compound, system, theory, remark, net Bader charge of the lanthanum atom under attack [e], net Bader charge on the departing O [e], net Bader charge on the reacting molecule's O [e], Bader charge q(H) of the transferred atom [e]
a-La2Si2O7, "reaction La-O + H2O → La-OH + H-O of one molecule with one La-O bond, at one 2.16 Å bond picked for a low transition state, with the attacked La bonded to 6 O, and the leaving O to 3 La at angles of 127° and 138° to the bond, with the molecule beside it, before it reacts", r2SCAN+rVV10, a learned potential made the glass; other bonds change too, 2.19, -1.30, -1.35, 0.65